Calculated properties

- amorphous SiO2 with 4.1 OH per nm², reaction O-H* + HfCpCl3 → O-Hf(C5H5)Cl2* + HCl (HfCpCl3 = trichloro(cyclopentadienyl)hafnium) at a full inhibitor layer of acetic acid (bound by AcOH + OH* → C2H3O2* + H2O; 3.4 per nm²), 1.45 nm² cell, gas at 10 Pa: transition-state theory on optB88-vdW//r2SCAN+rVV10 (remark: not checked against measurements; an unconfirmed saddle; one patch of a glass that a learned potential made; the slab has a lower form; with estimated vibrations) log10 of the rate constant of the reaction from the adsorbed state in s⁻¹ (250 °C) -1.3